DFT results

When the gas-phase protolysis Ti(N(CH3)2)4 + H2O2 → Ti(N(CH3)2)3(OOH) + HN(CH3)2 is calculated with ωB97X-D3(BJ), the Ti–N bond distance (reacting bond, first reactant) is 1.90 Å, the BO_Mayer(Ti–N) of the reacting bond in reactant 1 is 0.96, the first reactant's Hirshfeld charge on titanium is 0.51 e, the length of the reacting H–O bond in the second reactant is 0.97 Å and the MBO of the reacting H–O bond in reactant 2 is 0.98.
When the first transition state in the aqueous cleavage of the Ti-N bond of Ti(OH)3-NHTi(OH)3 (a cluster model of the oxidised surface of a nitride of Ti) by oxalic acid (3 further explicit waters, etchant at 1 mol/L, a path on which the metal first binds the new group; at this point: Ti-O forms) is calculated with B3LYP-D4/C-PCM, the Ti-N bond distance (bond to the leaving group) is 2.138 Å, the magnitude of the unstable-mode frequency is 91 cm⁻¹, the d(Ti–O) of the forming bond is 2.894 Å and the ∠(incoming group···central atom–leaving group) is 84 °.
We ran ωB97X-D3(BJ) on the protolytic ligand substitution of Ti(CH3)Cl3(g) with (CH3)3CNH2(g) that produces Ti((CH3)3CNH)Cl3(g) and releases CH4(g) and found that its distance between the newly bonded Ti and N atoms in the first product is 1.82 Å, its Mayer bond order of the first product's new titanium–nitrogen bond is 1.28, its Ti Hirshfeld charge (first product) is 0.44 e, its H–C internuclear separation for the new bond in the second-listed product is 1.10 Å and its Mayer bond order of the new H-C bond in the second product is 1.00.